At the MS1 level, Be2SnSiAs4 (I-4) shows a formation energy per atom of -0.25 eV/atom.
According to SevenNet-l3i5 (machine-learned potential), BaIrRhSi2 (I-4m2) has a formation energy per atom of -0.84 eV/atom.
At the optB88-vdW level, Ir2Co5 (R-3m) (remark: doubtful: it includes the strain energy of another functional's geometry) shows a formation energy per atom of 0.09 eV/atom.
At the HSE level, Ca2Zn3 (Immm) shows a formation energy per atom of -0.24 eV/atom.
According to MACE-MPA-0 (machine-learned potential), CaRh2Ge2 (I4/mmm) has a formation energy per atom of -0.82 eV/atom.
At the r²SCAN level, Nb5MoN6 (P-31m) shows a formation energy per atom of -1.04 eV/atom.
At the rev-vdW-DF2 level, Al2Te2S3 (C2/m) shows a formation energy per atom of -0.61 eV/atom.
According to SevenNet-l3i5 (machine-learned potential), CaPuO4 (R-3m) has a formation energy per atom of -2.83 eV/atom.
At the DFT-LDA level, CsK2At3 (P-3m1) (remark: doubtful: it includes the strain energy of another functional's geometry) shows a formation energy per atom of -1.51 eV/atom.
According to HSE06+D3(BJ), ZrTi2Sn2S10 (C2/m) (remark: doubtful: it includes the strain energy of another functional's geometry) has a formation energy per atom of -1.19 eV/atom.
According to HSE, Zr2S3 (R-3) (remark: doubtful: it includes the strain energy of another functional's geometry) has a formation energy per atom of -1.76 eV/atom.
According to HSE, Hf6HgBiPb (P-6) has a formation energy per atom of -0.13 eV/atom.
According to r²SCAN, ordered CaPb2TeSe1.5S0.5 (Pmmm) has a formation energy per atom of -1.10 eV/atom.
According to GGA-PBEsol, Sc3ZnN (Cmcm) has a formation energy per atom of -0.97 eV/atom.
At the MACE-MPA-0 (machine-learned potential) level, V5Ru6Si (Cmmm) shows a formation energy per atom of -0.37 eV/atom.
According to r²SCAN, Pt4ZnAl3 (I4/mmm) has a formation energy per atom of -0.91 eV/atom.
At the HSE level, La2NiAgZn (P21/m) shows a formation energy per atom of -0.34 eV/atom.
According to PET-OMat-S (machine-learned potential), Ba2Au5Sb3 (P-4m2) has a formation energy per atom of -0.45 eV/atom.
According to rev-vdW-DF2, Ti2Fe (I4/mmm) (remark: doubtful: it includes the strain energy of another functional's geometry) has a formation energy per atom of -0.29 eV/atom.
According to vdW-DF3-opt1, AsPTe3 (C2/m) has a formation energy per atom of 0.07 eV/atom.
At the rVV10 level, LaYO2 (R-3m) (remark: doubtful: it includes the strain energy of another functional's geometry) shows a formation energy per atom of -3.06 eV/atom.
At the r2SCAN+rVV10 level, a 2D sheet of KOsOBr4 (C2/m) (1 layer) shows a formation energy per atom of -1.03 eV/atom.
At the SevenNet-0+D3(BJ) (machine-learned potential) level, a 2D sheet of TlAu3O6 (C2/m) (1 layer) shows a formation energy per atom of -0.13 eV/atom.
According to MACE-MPA-0 (machine-learned potential), K2HOBr (P21/m) has a formation energy per atom of -1.63 eV/atom.
According to PET-OMat-S (machine-learned potential), a sheet of TaWMo3S10 (Cm) (1 layer) (remark: doubtful: it includes the strain energy of another functional's geometry) has a formation energy per atom of -0.92 eV/atom.
At the PET-MAD-S 1.6 (machine-learned potential) level, Cs2Pb2I3Br3 (Pmc21) shows a formation energy per atom of -1.48 eV/atom.
According to r2SCAN+D3(BJ), a 2D sheet of ordered SnS0.5Se1.5 (R-3m) (1 layer) has a formation energy per atom of -0.40 eV/atom.
According to vdW-DF-C09, VSe (Pnma) (remark: doubtful: it includes the strain energy of another functional's geometry) has a formation energy per atom of -0.62 eV/atom.
At the HSE level, Co2Al5 (P6_3/mmc) shows a formation energy per atom of -0.35 eV/atom. In the lab, it shows a formation enthalpy of -294 kJ/mol (ε).
According to HSE, MgZn5S3Se3 (Cm) (remark: doubtful: it includes the strain energy of another functional's geometry) has a formation energy per atom of -1.01 eV/atom.
According to HSE, Ti5Mo2C7 (R-3m) has a formation energy per atom of -0.72 eV/atom.
According to PET-OMat-S (machine-learned potential), ScZrRuCo (F-43m) has a formation energy per atom of -0.50 eV/atom.